First-principles data

r²SCAN+rVV10 predicts that CaTiO3 (perovskite, 8 f.u. cell, 4 La in place of Ca, 4 Ga in place of Ti) (one quasi-random cell, stress-free) (remark: not checked against measurements; the perovskite cell's tilts and polarity may come from its cation order) has an excess energy over a mechanical mixture of 0.5 perovskite CaTiO3 and 0.5 perovskite LaGaO3 of 40.9 meV per formula unit.